First-principles data

crystal  space group  system  theory  remark  surface energy [J/m²]
IrNi5  Cm  (010) surface, 5.1 Å film  DFT-PBEsol  -  2.82
trigonal Fe₂Co₂PtNi  P3̄m1  (101̄0) surface plane, 14.0 Å thick  DFT-HSE06  doubtful: it includes the strain energy of another functional's geometry  2.06
Zn5S4Se  I-4m2  (100) surface, 5.7 Å film  DFT-PBEsol  -  0.53
hexagonal IrZn₂Ge  P6₃/mmc  (0001) surface plane, 12.3 Å thick  rev-vdW-DF2  doubtful: it includes the strain energy of another functional's geometry  1.35
trigonal TaNb₂VN₄  P3m1  (112̄0) surface plane, 7.2 Å thick  optPBE-vdW  doubtful: it includes the strain energy of another functional's geometry  3.03
cubic Mg₂ScPd  F4̄3m  (110) surface plane, 7.1 Å thick  DFT-HSE06  doubtful: it includes the strain energy of another functional's geometry  0.96
Ni4ZnO5  C2/m  (100) surface, 12.8 Å film  DFT-PBEsol  not the ground state; doubtful  0.27
orthorhombic Ti₃MoSi₄  Cmc2₁  (110) surface plane, 11.7 Å thick  DFT-r2SCAN  -  2.14